Simulation summary

With HSE06, we obtain for the O-site N dopant in a-In<sub>2</sub>O<sub>3</sub> (O site, first-shell In at 2.12, 2.12, 2.18 and 2.25 Å in the undefected cell) (remark: a learned potential made the glass; not checked against measurements, and a related check on crystals missed; a single hole may be bound too weakly; one site in one model) a transition level below conduction band (+1/0) of 0.25 eV, a transition level below conduction band (0/-1) of 1.03 eV, a transition level above valence band (+1/0) of 1.79 eV and a transition level above valence band (0/-1) of 1.01 eV.
With HSE06, we obtain for self-trapped holes (a peroxide at charge +2) in amorphous In-Ga-Zn oxide (In:Ga:Zn = 1:2:1) (on atoms within a few Å of an O site at the top of the valence band, originally bonded to Ga at 1.78 Å, Zn at 1.96 Å, In at 2.02 Å) (remark: a learned potential made the glass; not checked against measurements, and a related check on crystals missed; a single hole may be bound too weakly; one site in one model; includes a lasting rearrangement of the glass) a transition level below conduction band (+2/+1) of 1.35 eV and a transition level above valence band (+2/+1) of 1.40 eV.
Calculations on fluorine substituting for oxygen in amorphous indium gallium oxide with In:Ga = 1:1 (O site originally coordinated by Ga (1.83 Å) and two In (2.11 and 2.16 Å)) with HISS (remark: a learned potential made the glass; not checked against measurements; one site in one model; includes a lasting rearrangement of the glass) yield a transition level below conduction band (+1/-1) of -0.19 eV.
With DD-PBE0, we obtain for V_O defect in amorphous In-Ga-Zn oxide, In/Ga/Zn = 10/1/1 (sample #6, 177 atoms) (remark: a learned potential made the glass; not checked against measurements; corrected for the glass's own relaxation) a transition level below conduction band (+2/0, between each charge's most stable site) of -0.23 eV.